Calculated properties

O/Pt(111) after exposure to 300 L of O₂ at 250 K
functional: kinetic Monte Carlo on r²SCAN (VASP)
oxygen coverage: 0.21 ML

O/Ir(111) after exposure to 10 L of O₂ at 450 K
functional: kinetic Monte Carlo on the mean of r²SCAN and BEEF-vdW
oxygen coverage: 0.42 ML

O/Rh(111) after exposure to 100 L of O₂ at 300 K
functional: kinetic Monte Carlo on BEEF-vdW (VASP)
oxygen coverage: 0.47 ML

O/Re(0001) after exposure to 1000 L of O₂ at 250 K
functional: kinetic Monte Carlo on r²SCAN (VASP)
oxygen coverage: 0.76 ML

O/Ru(0001) at +2% strain after exposure to 30 L of O₂ at 400 K
functional: kinetic Monte Carlo on the mean of r²SCAN and BEEF-vdW
oxygen coverage: 0.67 ML

O/Ti(0001) after exposure to 10 L of O₂ at 450 K
functional: kinetic Monte Carlo on BEEF-vdW (VASP)
oxygen coverage: 0.69 ML

oxygen on a monolayer of Pt on Ir(111), after 1000 L of O2 at 700 K
functional: kinetic Monte Carlo on PET-MAD (a learned potential)
oxygen coverage: 0.26 ML

O/Zr(0001) after exposure to 1 L of O₂ at 600 K
functional: kinetic Monte Carlo on the mean of r²SCAN and BEEF-vdW
oxygen coverage: 0.083 ML